Calculated properties

According to r2SCAN+D3(BJ), SnWS<sub>4</sub> [#187] has a theoretical density of 5.936 g/cm³, a nearest-neighbor distance averaged over all atoms of 2.494 Å, an a of 3.366 Å, a lattice constant c of 12.28 Å and an average of the 6 shortest interatomic distances from the Sn site of 2.535 Å.

At the HSE06@PBE level, Rb2PbO3 [Cmc21] shows a computed band-gap energy of 2.61 eV.

According to DFT (PBEsol), Sn<sub>3</sub>Si<sub>7</sub> [#160] (uniaxially strained by +3% along [11-20]) has an a of 4.073 Å, a lattice constant c of 49.79 Å, a theoretical density of 3.773 g/cm³, a nearest-neighbor distance averaged over all atoms of 2.415 Å, a shortest bond length from Sn to its first coordination sphere of 2.541 Å and a maximum first-shell bond length around tin of 2.811 Å.

According to MACE-MPA-0 (machine-learned potential), Ni<sub>3</sub>V<sub>13</sub> [#123] has a frequency of the lowest Γ-point optical mode (negative values denote imaginary frequencies) of 47.20 1/cm.